DFT results

[r2SCAN] (001)-oriented GaMn2Sb surface in P4/nmm: surface energy γ = 0.07 J m-2
[r2SCAN] (11-22)-oriented Mn3VTiZr surface in P-3m1: surface energy γ = 2.05 J m-2
[r2SCAN] (010)-oriented ZrScMgN3 surface in Imm2: surface energy γ = 1.32 J m-2
[r2SCAN+rVV10] (0001)-oriented GaScZn2S5 surface in R3m: surface energy γ = 0.43 J m-2
[r2SCAN] MnCu3Al4 in R-3m, (10-14) surface: surface energy γ = 1.40 J m-2
[r2SCAN] (10-14)-oriented VHf4C3P2 surface in P-3m1: surface energy γ = 1.74 J m-2
[r2SCAN+U] (001)-oriented inverse spinel nickel manganite surface in P4_122: surface energy γ = 1.40 J m-2
[r2SCAN] (211)-oriented Pd2Se surface in Pnma: surface energy γ = 0.55 J m-2
[r2SCAN+rVV10] (118)-oriented In2Pd4Co2Hf2Sc3Sb3 surface in I-4m2: surface energy γ = 1.66 J m-2
[r2SCAN] (10-14)-oriented Al3SbTe3 surface in R3m: surface energy γ = 0.43 J m-2
[r2SCAN] (331)-oriented RhCoMnAs surface in F-43m: surface energy γ = 1.45 J m-2
[r2SCAN+rVV10] Ca2CdO3 in I4/mmm, (001) surface: surface energy γ = 0.90 J m-2
[r2SCAN] (010)-oriented Ge2MoO7 surface in C2 (remark: may be polar): surface energy γ = 0.60 J m-2
[r2SCAN] (110)-oriented Ga2InMnTi4 surface in P4/mmm: surface energy γ = 1.51 J m-2
[r2SCAN] (001)-oriented K3BI6 surface in C2/m: surface energy γ = 0.02 J m-2
[r2SCAN+rVV10] (111)-oriented Bi2B6O9 surface in C2 (remark: may be polar): surface energy γ = 0.91 J m-2
[r2SCAN] (101)-oriented lithium orthophosphate surface in I-42m (remark: may be polar): surface energy γ = 1.56 J m-2
[r2SCAN] (10-11)-oriented Zr2CN4 surface in P-3m1: surface energy γ = 0.96 J m-2
[r2SCAN] (101)-oriented AlPt2Li surface in I4/mmm: surface energy γ = 1.70 J m-2
[r2SCAN] (01-11)-oriented AlTaFe2 surface in P3m1: surface energy γ = 2.54 J m-2
[r2SCAN+rVV10] Cs2SrCdI6 in R3, (11-20) surface (remark: perhaps lowered by a distortion): surface energy γ = 0.15 J m-2
[r2SCAN] (10-10)-oriented MnRe3W10Ti2 surface in R-3m: surface energy γ = 3.49 J m-2
[r2SCAN] (331)-oriented D03 Fe3Ge surface (remark: perhaps lowered by a distortion): surface energy γ = 1.67 J m-2
[r2SCAN] (11-20)-oriented NbCaO3 surface in R3c: surface energy γ = 1.18 J m-2